Simulation summary

hexagonal CuAlO2 (10-10) deposited on cubic Ge (100) / r2SCAN+rVV10 / work of separation W_sep: 0.68 J/m^2 / shortest interatomic distance across the interface: 2.02 Å / interfacial dipole energy: -0.31 eV
trigonal Cs2PtC2 (11-20) deposited on cubic BeS (110) / r2SCAN+rVV10 / work of separation W_sep: 0.44 J/m^2 / shortest interatomic distance across the interface: 2.27 Å / interfacial dipole energy: -2.02 eV